Computed values

[hybrid DFT (HSE06)] AgCu4 in P4/nmm, (110) surface, 7.6 Å film: calculated E_g = 0.00 eV
[hybrid DFT (HSE06)] Y₂FeC₂ (010) surface in C2/m, 10.0 Å thick film: calculated E_g = 0.00 eV
[DFT (PBEsol)] Ag₃Cu₇ (110) surface in P4mm, 3.9 Å thick film: work function φ = 4.76 eV
[DFT (r2SCAN)] Au₃TaSe₃S in R3m: formation enthalpy = -0.38 eV per atom
[r2SCAN+D3(BJ)] La₃InSn₃ in C2/m: V/N = 30.3 Å³/atom
[hybrid DFT (HSE06)] Nb3CoBi in P21/m: V/N = 18.2 Å³/atom
[DFT (r2SCAN)] In₄Ga₃Te₆Se in P-1: average DOS within approximately ±0.4 eV of the Fermi level = 0.430 states/eV per atom
[hybrid DFT (HSE06)] La₃Cu₂Al₃ in P2₁/m, zinc atom occupying an aluminum lattice site (9-fold site), 1/12 substitution: average DOS within approximately ±0.4 eV of the Fermi level = 0.595 states/eV per atom
[MS1] BeHgZnTe₃ (010) surface in Imm2, 8.5 Å thick film: calculated min. direct gap = 1.351 eV
[MACE-MPA-0 (machine-learned potential)] Mg3LaY2Zn6In3 in C2: formation enthalpy = -0.31 eV per atom
[DFT-LDA] TiVAl2 in I4/mmm, (100) surface, 11.6 Å film: average DOS within approximately ±0.2 eV of the Fermi level = 0.779 states/eV per atom
[HISS] Mn₂AuN (11-20) surface in R-3m, 7.2 Å thick film: largest local spin magnetic moment μ_spin = 3.722 μB
[DFT (r2SCAN)] rhombohedral HoOF (0001) surface, 6.3 Å thick film: largest local spin magnetic moment μ_spin = 3.937 μB
[DD-RSH-CAM] Y₂SiGeO₇ in P4₃: calculated E_g = 8.28 eV
[DFT (r2SCAN)] stannite Cu2ZnSiTe4 in I-42m, Fe substituting for Cu, 1 in 8: lattice parameter a = 5.989 Å, c-axis lattice parameter = 11.92 Å, average distance from the impurity site to the 4 nearest atoms = 2.582 Å, change in cell volume per atom = 0.502 %
[DFT (PBEsol)] ordered Mg₀.₅Zn₀.₅Pd in P4/mmm: average DOS within approximately ±0.2 eV of the Fermi level = 0.239 states/eV per atom, average Fermi velocity = 9.986 10⁵ m/s, arithmetic mean of the Voigt and Reuss shear moduli = 49.08 GPa, VRH Young's modulus = 130.8 GPa, elastic constant C11 = 197.0 GPa, elastic constant C12 = 80.45 GPa
[vdW-DF-cx] Ni₄Cu (110) surface in I4/m, 7.8 Å thick film (remark: doubtful: it includes the strain energy of another functional's geometry): surface energy = 3.30 J/m2
[DFT (PBEsol)] In₄HgSe₃ in Pmn2₁: lattice parameter a = 9.136 Å, lattice parameter b = 7.999 Å, c-axis lattice parameter = 7.074 Å
[hybrid DFT (HSE06)] MgCu₂Zn₄ (10-11) surface in R-3m, 10.8 Å thick film (remark: doubtful: the cells may differ in a second way, such as a distortion that only some of them made, so their differences needn't come from the stated change): work function φ = 4.16 eV
[SOGGA11] ordered Hf₀.₇₅Zr₁.₂₅Au₂In in Amm2: formation enthalpy = -0.64 eV per atom
[DFT (r2SCAN)] AgNCO in P2₁/m, bromine atom occupying a carbon lattice site, 1/8 substitution (remark: doubtful: it includes the strain energy of another functional's geometry): ΔE_sub = 4.90 eV
[DFT (r2SCAN)] Nb₂In in I4/mmm, neutral vacant indium site, simulation box of 27 atoms: average DOS within approximately ±0.4 eV of the Fermi level = 0.804 states/eV per atom
[N12-SX] CdNiF₄ (010) surface in Cmmm, 10.4 Å thick film: largest local spin magnetic moment μ_spin = 1.798 μB
[DFT-LDA] Hf₂Co₂Zn (010) surface in Immm, 10.3 Å thick film: work function φ = 4.44 eV
[DFT (PBEsol)] LaAg₃Sb₂ in P-3m1: elastic constant C11 = 153.6 GPa, elastic constant C12 = 63.72 GPa, elastic constant C13 = 46.93 GPa, elastic constant C33 = 102.1 GPa, elastic constant C44 = 11.71 GPa
[r2SCAN+rVV10] CoOsF₆ (11-20) surface in R-3, 5.2 Å thick film: VBM depth below vacuum = 6.86 eV
[OFR2] NbMo₂C₃ in P-62c: V/N = 10.7 Å³/atom
[DFT (r2SCAN)] InSnI₃ (0001) surface in R-3, 7.8 Å thick film: calculated E_g = 2.15 eV
[MACE-MPA-0 (machine-learned potential)] Ga₅AlAs₃Sb₃ in Pm, neutral aluminum-on-arsenic antisite (site 2 of 3), supercell size: 24 atoms, reference: pure elements: E_f = 1.36 eV
[HSEsol] CaAu2Al in R-3m, (11-20) surface, 4.5 Å film: calculated E_g = 0.00 eV
[DFT-LDA] AlB2-type NbB₂: average DOS within approximately ±0.4 eV of the Fermi level = 0.324 states/eV per atom
[B3LYP] MgLa2GeO6 in R-3, neutral O vacancy, 30-atom cell: calculated maximum gap around the Fermi energy = 3.552 eV, calculated HOMO-LUMO energy gap ΔE_HL = 3.552 eV